Task: estimate the rev-vdW-DF2 result for GeI₃ in R3̄, rhombohedral (-1.5% (101̄0) biaxial strain).
Answer: E(ε) − E(0) 1.171 meV/atom and mean in-plane normal stress in the tension-positive convention -0.293 GPa

Q: What does DD-r2SCANH give for Ba₂GeSe₄ in P2₁/m, monoclinic?
A: The calculated band gap is 2.84 eV.

Q: What does DFT-r2SCAN give for Pt₃ZnPbSb (platinum zinc lead antimonide) in P2₁/m, monoclinic?
A: The electronic density of states near the Fermi level (within about 0.4 eV) is 0.351 states/eV per atom and the total energy with respect to the Amm2-ordered phase is -10.82 meV/atom.

Q: What does DFT-HSE06 give for intermetallic Sc₄ZrZn₅ in P4/mmm, tetragonal?
A: The enthalpy of formation is -0.38 eV/atom.

Q: What does rev-vdW-DF2 give for Ta₂WNbSe₈ (tantalum tungsten niobium selenide) in P6̄m2, hexagonal?
A: The enthalpy of formation is -0.75 eV/atom.

Q: What does rMS-RPBEl give for NbCrN in P4/nmm (+0.5% uniaxial strain along [110])?
A: The electronic density of states near the Fermi level (within about 0.2 eV) is 0.369 states/eV per atom, the E(ε) − E(0) is 0.504 meV/atom and the axial stress under uniaxial loading (tensile positive) is 3.145 GPa.

Q: What does DFT-HSE06 give for Na₂LiCu₃Ge₆ (sodium lithium copper germanide) in R32, rhombohedral?
A: The calculated band gap is 0.00 eV.

Q: What does DFT (LDA) give for Ga₂AlB₂N₅ in Imm2, orthorhombic (remark: doubtful)?
A: The m_h* (harmonic average over directions) is 0.798 m_0.

Q: What does DFT-HSE06 give for Nb₃C₂ (niobium carbide) in P4/mbm, tetragonal (remark: without LO-TO splitting)?
A: The highest phonon wavenumber at q = 0 (without LO–TO splitting) is 559 cm⁻¹.

Task: estimate the DFT-PBEsol result for Sr₃Sc₂O₅Te in P4/mmm, tetragonal.
Answer: V/N 17.0 Å3/atom

Q: What does DFT-r2SCAN give for PbSrPBr in R3m (on the lattice of BaSrPBr)?
A: The c33 is 16.15 GPa, the c44 is 9.66 GPa, the Poisson's ratio (Hill) is 0.202, the polycrystalline longitudinal sound velocity is 2.472 km/s, the speed of sound (shear waves, polycrystal) is 1.511 km/s and the θ_D from elastic constants is 152.2 K.

Task: estimate the DFT-PBEsol result for UOS in P4/nmm, tetragonal (remark: doubtful).
Answer: calculated band gap 0.00 eV

Q: What does DFT-r2SCAN give for CO₂ in Fm3̄m, cubic (under 4 GPa) (remark: doubtful: it includes the strain energy of another functional's geometry)?
A: The ΔH relative to P42/mnm is 3628 meV/atom.

Q: What does DFT-r2SCAN give for intermetallic V₂PdLi in P4/mmm, tetragonal (remark: doubtful: the cell is unstable against strain in DFT)?
A: The c11 is 120.9 GPa, the c12 is 187.8 GPa, the c13 is 103.3 GPa, the c33 is 211.3 GPa and the c44 is 65.16 GPa.

Q: What does DFT-PBEsol give for intermetallic FeCo₄Ga₃ in P4/mmm, tetragonal?
A: The enthalpy of formation is -0.27 eV/atom.

Q: What does DFT-r2SCAN give for intermetallic Ti₅WCo₄ in P4/mmm, tetragonal (under 4 GPa)?
A: The lattice parameter along the a axis is 3.010 Å, the unit cell dimension c is 14.62 Å, the mass density is 8.264 g/cm^3, the average nearest-neighbour interatomic distance is 2.564 Å and the ⟨d_NN⟩ (Co site, 8-fold coordination) is 2.564 Å.

Q: What does QSGW give for CsMg₃ZnPAs₂ in Pmm2, orthorhombic (-1.5% (010) biaxial strain)?
A: The photon energy at which the absorption coefficient reaches 10 μm⁻¹ is 3.282 eV, the optical reflectance for 589 nm light is 23.82 %, the index of refraction n for 589 nm light is 2.907, the Im(ñ) at 589 nm is 0.022, the index of refraction n for 193 nm light is 1.581 and the Im(ñ) at 193 nm is 2.409.

Q: What does DFT-r2SCAN give for GdCuGe in P63/mmc?
A: The electronic density of states near the Fermi level (within about 0.2 eV) is 0.286 states/eV per atom, the spin polarisation near the Fermi level is 67.19 % and the highest spin magnetic moment among all atomic sites is 6.817 Bohr magnetons.

Task: estimate the DFT-HSE06 result for alpha-AgAlO₂ (+1.5% uniaxial strain parallel to [112̄0]).
Answer: calculated direct gap E_g,dir 4.180 eV, median photon energy of the optical transitions 6.890 eV, E(ε) − E(0) 2.049 meV/atom and axial stress under uniaxial loading (tensile positive) 3.975 GPa

Task: estimate the SevenNet-0 (machine-learned potential) result for Hf6NO in R-3 (at 6 GPa).
Answer: V/N 16.8 Å3/atom

Q: What does DFT-PBEsol give for intermetallic MgHf₂Ni₉ in P4/mmm, tetragonal ((001) in-plane biaxial strain of +2.4%, no out-of-plane cell relaxation)?
A: The electronic density of states near the Fermi level (within about 0.4 eV) is 0.932 states/eV per atom, the spin polarisation near the Fermi level is -16.90 %, the highest spin magnetic moment among all atomic sites is 0.313 Bohr magnetons and the mean in-plane normal stress in the tension-positive convention is 8.623 GPa.

Q: What does r2SCAN-L give for Sc₂CS in R3̄m, rhombohedral?
A: The enthalpy of formation is -1.54 eV/atom.

Q: What does PET-OMat-S (machine-learned potential) give for Zr₂NbB₆ (zirconium niobium boride) in R3̄m, rhombohedral?
A: The softest optical mode frequency at q = 0 (negative if unstable) is 209.6 cm⁻¹.

Q: What does DFT-r2SCAN give for TlAgMnSnBr₆ in R3, rhombohedral?
A: The highest spin magnetic moment among all atomic sites is 4.499 Bohr magnetons and the median photon energy of the optical transitions is 5.893 eV.